{"formula": "Lu5Ir4Ge10", "sg": "P4/mbm", "xc": "r²SCAN", "bulk modulus [GPa]": 133}
{"formula": "TlInCl2(100) surface", "sg": "P213", "xc": "r²SCAN+rVV10", "surface energy [J/m²]": 0.26}
{"formula": "CdGa39N40", "sg": "I-4", "xc": "r²SCAN", "volume [Å³ per atom]": 11.5}
{"formula": "Hf9N8Te8", "sg": "Pm", "xc": "r²SCAN", "shear modulus [GPa]": 31, "Young's modulus [GPa]": 81}
{"formula": "Y8As9S7", "sg": "Pm", "case": "(001) surface", "xc": "RPBE", "adsorption energy of H by RPBE [eV]": -0.72, "adsorption energy of OH by RPBE [eV]": -0.42, "adsorption energy of H less that of OH by RPBE [eV]": -0.30}
{"formula": "Na4Ni7O16", "sg": "P-1", "xc": "GGA-PBEsol", "volume [Å³ per atom]": 11.0}
{"formula": "B2TeO6(001) surface", "sg": "P-1", "xc": "r²SCAN+rVV10", "surface energy [J/m²]": 0.18}
{"formula": "BaAl4O7", "sg": "Pmn21", "case": "face: (1 0 0)", "xc": "a search for surface states (r²SCAN)", "remark": "may differ on a face or cut of like energy", "calculated gap at the face [eV]": 3.81}